structurally distorted (100)-oriented cubic TaN with a bare surface, surface N atom (bonded to 5 Ta, and to Si of the adsorbate; 0.1 Å above the adsorbate-free surface's top heavy atom) beside intact adsorbed Si(OEt)4, areal coverage of 0.65 per square nanometer by r2SCAN+rVV10 (remark: the thin slab distorts; the surface is metastable, as it has a lower form) -> shortest bond length N-Ta 2.14 Å, longest bond length N-Ta 2.76 Å, bond length N-Si (to the adsorbate) 1.74 Å